Calculated properties

CaYMg14 (space group P4/mmm) by r2SCAN meta-GGA -> N(EF) 0.37 per eV per atom
MnPdZn2 (space group I4/mmm) by r2SCAN meta-GGA -> N(EF) 0.32 per eV per atom